With HISS, we obtain for MnRu₄Pb₃ (I4/mmm) (-0.8% isotropic strain within the (001) plane) a density of states within about 0.4 eV of the Fermi energy of 0.302 states/eV per atom and a maximum spin magnetic moment on a single atom of 4.449 Bohr magnetons.
Calculations on TaPt3S3Se5 (P3m1) with r²SCAN+D3(BJ) yield a density of states within about 0.4 eV of the Fermi energy of 0.302 states/eV per atom, a Hill shear modulus of 28.45 GPa, a Young's modulus E in the Hill approximation of 70.51 GPa, a C11 of 164.3 GPa, a C12 of 49.22 GPa and a C13 of 23.19 GPa.
Calculations on ZrAuSb (Pnma) with LDA yield a density of states within about 0.4 eV of the Fermi energy of 0.443 states/eV per atom.
With r²SCAN+rVV10, we obtain for Rh₅NiAl₆ (Cmmm) a density of states within about 0.4 eV of the Fermi energy of 0.377 states/eV per atom.
With HSE06, we obtain for AuNi₄Cu₄In₃ (P3m1) (P = 3 GPa) a density of states within about 0.4 eV of the Fermi energy of 0.323 states/eV per atom.
Calculations on Nb₁₀Si₆C (P3̄1m) with vdW-DF3-opt1 yield a density of states within about 0.4 eV of the Fermi energy of 0.485 states/eV per atom.
Calculations on MnRu₈Pt₂Pd (Amm2) with r²SCAN (remark: not the ground state) yield a density of states within about 0.4 eV of the Fermi energy of 1.021 states/eV per atom, a near-EF spin polarization of -0.48 % and a maximum spin magnetic moment on a single atom of 3.781 Bohr magnetons.
Calculations on Rh₅Pt (P4/mmm) (same cell size and shape as Rh₅Co) with HSE06 yield a density of states within about 0.4 eV of the Fermi energy of 0.907 states/eV per atom.